Simulation summary

Task: estimate the harmonic transition-state theory on rev-vdW-DF2 result for the reaction Ru(cod)(CO)3* + O* → Ru(cyclo[CCH2CH2CHCHCH2CH2CH])(CO)3* + OH* on Ru(0001) (cod: 1,5-cyclooctadiene) (remark: this method missed its lab check on barriers; a ligand is bound by another atom than usual; only an estimate, as no saddle converged).
Answer: log10(kf/s⁻¹) at 200 °C, per site at unit coverages -5.5, log10(kf/s⁻¹) at 300 °C, per site at unit coverages -2.0, log10(kf/s⁻¹) at 400 °C, per site at unit coverages 0.5 and lg(k_rev/s⁻¹) at 300 °C, site-normalised, unit coverages -1.8

Q: What does harmonic transition-state theory on optB88-vdW//rev-vdW-DF2 give for SiH3CH2CHCH2* → CH2CHCH2* + SiH3* on Ni-terminated δ-Ni2Si(100) (b < a < c) (remark: the same calculation in rev-vdW-DF2 missed its lab check on barriers; the barrier may be too low, as DFT didn't follow the whole path; it probably has a faster way to split)?
A: The log10 k_fwd (s⁻¹) at 200 °C is -0.1, the log10 k_fwd (s⁻¹) at 300 °C is 2.2, the log10 k_fwd (s⁻¹) at 400 °C is 3.9, the lg(k_rev/s⁻¹) at 300 °C, site-normalised, unit coverages is 0.9 and the log10 of the reactive sticking coefficient at 300 °C is 0.0.

Q: What does harmonic transition-state theory on RPBE//rev-vdW-DF2 give for detachment of PF from surface-bound Mo(PF), with both PF and Mo staying adsorbed, on Mo(110)?
A: The log10 k_fwd (s⁻¹) at 200 °C is 4.5, the log10 k_fwd (s⁻¹) at 300 °C is 5.9, the log10 k_fwd (s⁻¹) at 400 °C is 6.9 and the lg(k_rev/s⁻¹) at 300 °C, site-normalised, unit coverages is 5.8.

Q: What does harmonic transition-state theory on optB88-vdW//rev-vdW-DF2 give for CH2C(O)CHC(C)O* → CHC(O)CHC(C)O* + H* on Rh(211) (remark: the same calculation in rev-vdW-DF2 missed its lab check on barriers)?
A: The log10 k_fwd (s⁻¹) at 200 °C is 4.0, the log10 k_fwd (s⁻¹) at 300 °C is 5.6, the log10 k_fwd (s⁻¹) at 400 °C is 6.7 and the lg(k_rev/s⁻¹) at 300 °C, site-normalised, unit coverages is 6.9.

Task: estimate the harmonic transition-state theory on RPBE//rev-vdW-DF2 result for the surface step CHCHCHCHC* + O* → CCHCHCHC* + OH* on the (111) face of iridium (remark: a much lower path may exist).
Answer: log10(kf/s⁻¹) at 200 °C, per site at unit coverages -0.4, log10(kf/s⁻¹) at 300 °C, per site at unit coverages 2.1, log10(kf/s⁻¹) at 400 °C, per site at unit coverages 3.8 and lg(k_rev/s⁻¹) at 300 °C, site-normalised, unit coverages 0.2

Task: estimate the harmonic transition-state theory on optB88-vdW//rev-vdW-DF2 result for the reaction MoF2* → MoF* + F* on Si-terminated hexagonal MoSi2(10-11) (remark: the same calculation in rev-vdW-DF2 missed its lab check on barriers; the saddle has no imaginary mode on a rigid slab; the surface itself rearranges; the saddle is mainly another motion than the bond's breaking).
Answer: log10 k_fwd (s⁻¹) at 200 °C 9.0, log10 k_fwd (s⁻¹) at 300 °C 9.7, log10 k_fwd (s⁻¹) at 400 °C 10.1 and lg(k_rev/s⁻¹) at 300 °C, site-normalised, unit coverages 5.2

Task: estimate the harmonic transition-state theory on r2SCAN+rVV10//rev-vdW-DF2 result for Cl atom transfer from adsorbed NbCl2 to the Si-terminated NbSi2(10-12) surface, leaving NbCl* (remark: the same calculation in rev-vdW-DF2 missed its lab check on barriers; the surface itself rearranges; the saddle has no imaginary mode on a rigid slab).
Answer: log10 k_fwd (s⁻¹) at 200 °C 10.8, log10 k_fwd (s⁻¹) at 300 °C 11.3 and log10 k_fwd (s⁻¹) at 400 °C 11.6

Q: What does harmonic transition-state theory on optB88-vdW//rev-vdW-DF2 give for H atom transfer from adsorbed CHNH2 to the Si-terminated CoSi2(111) surface, leaving CNH2* (remark: the same calculation in rev-vdW-DF2 missed its lab check on barriers)?
A: The log10 k_fwd (s⁻¹) at 200 °C is 4.6, the log10 k_fwd (s⁻¹) at 300 °C is 6.2, the log10 k_fwd (s⁻¹) at 400 °C is 7.4 and the lg(k_rev/s⁻¹) at 300 °C, site-normalised, unit coverages is 5.4.

Q: What does harmonic transition-state theory on r2SCAN+rVV10//rev-vdW-DF2 give for the reaction Ti(N(CH3)2)2(NH)* → Ti(N(CH3)2)2N* + H* on N/Ti-terminated TiN(100) (remark: the same calculation in rev-vdW-DF2 missed its lab check on barriers)?
A: The log10 k_fwd (s⁻¹) at 200 °C is 0.7, the log10 k_fwd (s⁻¹) at 300 °C is 2.7, the log10 k_fwd (s⁻¹) at 400 °C is 4.1 and the lg(k_rev/s⁻¹) at 300 °C, site-normalised, unit coverages is 6.4.

Task: estimate the harmonic transition-state theory on r2SCAN+rVV10//rev-vdW-DF2 result for Mo(cyclo[CCHCHCHCH])* → Mo* + cyclo[CCHCHCHCH]* on Si-terminated Mo3Si(110) (remark: the same calculation in rev-vdW-DF2 missed its lab check on barriers; a much lower path may exist).
Answer: log10 k_fwd (s⁻¹) at 200 °C -14.4, log10 k_fwd (s⁻¹) at 300 °C -9.4, log10 k_fwd (s⁻¹) at 400 °C -6.0 and lg(k_rev/s⁻¹) at 300 °C, site-normalised, unit coverages 5.2

Q: What does harmonic transition-state theory on r2SCAN+rVV10//rev-vdW-DF2 give for the reaction SiCl2CH3* → CH3* + SiCl2* on Cu(111) (remark: the same calculation in rev-vdW-DF2 missed its lab check on barriers)?
A: The log10 k_fwd (s⁻¹) at 200 °C is -0.9, the log10 k_fwd (s⁻¹) at 300 °C is 1.4, the log10 k_fwd (s⁻¹) at 400 °C is 3.1 and the lg(k_rev/s⁻¹) at 300 °C, site-normalised, unit coverages is 8.4.

Q: What does harmonic transition-state theory on r2SCAN+rVV10//rev-vdW-DF2 give for the reaction Ni(EtCp)2* + H* → Ni(EtCp)* + EtCpH* on Al/Ni-terminated NiAl(110) (EtCpH: 1-ethylcyclopentadiene) (remark: the same calculation in rev-vdW-DF2 missed its lab check on barriers; the path may rise further; only an estimate, as no saddle converged)?
A: The log10(kf/s⁻¹) at 200 °C, per site at unit coverages is 1.3, the log10(kf/s⁻¹) at 300 °C, per site at unit coverages is 3.5, the log10(kf/s⁻¹) at 400 °C, per site at unit coverages is 5.0 and the lg(k_rev/s⁻¹) at 300 °C, site-normalised, unit coverages is -6.3.

Task: estimate the harmonic transition-state theory on optB88-vdW//rev-vdW-DF2 result for the reaction Ta((CH3)3CN)(N(CH3)2)3* → Ta((CH3)3CN)(CH3NCH2)(N(CH3)2)2* + H* on Al-terminated Al3Ta(110) (remark: the same calculation in rev-vdW-DF2 missed its lab check on barriers; the barrier may be too low, as DFT didn't follow the whole path).
Answer: log10 k_fwd (s⁻¹) at 200 °C 1.0, log10 k_fwd (s⁻¹) at 300 °C 3.0, log10 k_fwd (s⁻¹) at 400 °C 4.4, lg(k_rev/s⁻¹) at 300 °C, site-normalised, unit coverages 2.5 and log10 of the reactive sticking coefficient at 300 °C 0.0

Q: What does harmonic transition-state theory on optB88-vdW//rev-vdW-DF2 give for the surface step CH3C(ads) → CH3(ads) + C(ads) on C54-phase TiSi2(111) with Si termination (remark: the same calculation in rev-vdW-DF2 missed its lab check on barriers)?
A: The log10 k_fwd (s⁻¹) at 200 °C is 0.4, the log10 k_fwd (s⁻¹) at 300 °C is 2.6 and the log10 k_fwd (s⁻¹) at 400 °C is 4.2.